First-principles data

[DFT (r2SCAN)] Sc2MgCo5B2 (P4/mbm): density of states at the Fermi level = 0.41 per eV per atom
[r2SCAN+rVV10] SnU3Cs3S8 (R-3m): density of states at the Fermi level = 0.27 per eV per atom
[DFT (r2SCAN)] TaNb6Pd (I4/mmm): density of states at the Fermi level = 0.75 per eV per atom
[DFT (r2SCAN)] AlAuLa (P-6m2): density of states at the Fermi level = 0.55 per eV per atom
[DFT (r2SCAN)] Pd9Y2La (P4/mmm): density of states at the Fermi level = 0.26 per eV per atom
[DFT (r2SCAN)] PtZr4N2 (Cmcm): density of states at the Fermi level = 0.48 per eV per atom
[DFT (r2SCAN)] NiNb2Ge (P2_1/m): density of states at the Fermi level = 0.79 per eV per atom
[DFT (r2SCAN)] Ag3Cu2La2 (C2/m): density of states at the Fermi level = 0.58 per eV per atom
[DFT (r2SCAN)] InCuPtTi (F-43m): density of states at the Fermi level = 0.40 per eV per atom
[DFT (r2SCAN)] NbCrP (Pnma): density of states at the Fermi level = 0.36 per eV per atom
[r2SCAN+rVV10] Bi2AgMgBa (I-4m2): density of states at the Fermi level = 0.39 per eV per atom
[DFT (r2SCAN)] Cu2Pt3Sr (P6/mmm): density of states at the Fermi level = 0.45 per eV per atom